Computed values

tetragonal Al₂Co [#139] by r2SCAN meta-GGA → absolute value of the nuclear quadrupole coupling constant of aluminum 2.72 MHz, maximum aluminum nuclear quadrupole resonance (NQR) frequency 0.817 MHz
ScTaMn4 [R3m] by r2SCAN meta-GGA → absolute value of the nuclear quadrupole coupling constant of tantalum 596 MHz, maximum tantalum nuclear quadrupole resonance (NQR) frequency 128 MHz
orthorhombic CaPd₂Zn₁₀ [#69] by r2SCAN meta-GGA → absolute value of the nuclear quadrupole coupling constant of palladium 121 MHz, maximum palladium nuclear quadrupole resonance (NQR) frequency 36.1 MHz
monoclinic CoLa₂Ru [#11] by r2SCAN meta-GGA → absolute value of the nuclear quadrupole coupling constant of ruthenium 79.2 MHz, maximum ruthenium nuclear quadrupole resonance (NQR) frequency 21.3 MHz